Computed values

## GeScSbSe2Te2 (I-4m2), -2.4% uniaxial strain along [001]
GGA-PBE results
energy relative to the unstrained structure: 6.138 meV per atom
uniaxial tensile stress (negative in compression): -2.955 GPa

## ScTaFeCo (P4mm)
GGA-PBE results
mean atomic volume: 14.9 Å³ per atom

## Ti3TaNb4Ru8 (P4mm, no. 99), under 8 GPa pressure
LDA (VWN) results
N(E) within ~0.4 eV of E_F: 0.760 states/eV per atom

## Ru2IrAg (Pmm2, no. 25)
PET-OMAD-S (machine-learned potential) results
lowest zone-centre optic mode frequency (negative when imaginary): 42.63 1/cm

## AgIn2 (I4/mmm, no. 139), Fmmm symmetry prior to relaxation
WC results
N(E) within ~0.2 eV of E_F: 0.435 states/eV per atom
mean Fermi velocity ⟨v_F⟩: 11.46 10⁵ m/s

## InS (indium monosulfide), two-dimensional crystal, with the lattice vectors of InSe
SCAN results
CBM depth below vacuum: 4.89 eV

## Na2CaOF2 (P4/mmm), +0.5% biaxial strain in the (001) plane
GGA-PBEsol results
unit-cell parameter a: 4.670 Å
lattice constant c: 4.547 Å
density: 2.345 g/cm³
average nearest-neighbor distance ⟨d_NN⟩: 2.274 Å
minimum distance from O to its nearest neighbors: 2.274 Å
distance from oxygen to the furthest atom in its first coordination sphere: 2.335 Å

## LiGaS2 (lithium gallium sulfide) (P3m1, no. 156)
SevenNet-l3i5 (machine-learned potential) results
formation energy from the elements: -0.72 eV atom⁻¹

## SnSiC2 (R3m, no. 160)
LDA results
mean atomic volume: 13.0 Å³ per atom

## InGaAl2O6 (Cm, no. 8), +1% (001) biaxial strain, out-of-plane dimension fixed
GGA-PBE results
calculated lowest direct band-gap energy E_dir: 1.884 eV

## CsLiAu2Cl6 (I-4m2, no. 119), under 1.5 GPa pressure
PBEsol+D3(BJ) results
calculated E_g: 0.00 eV

## InGa2AlO6 (Cm, no. 8), -3% [100] uniaxial strain
LDA results
m_h* (harmonic average over directions): 2.744 m0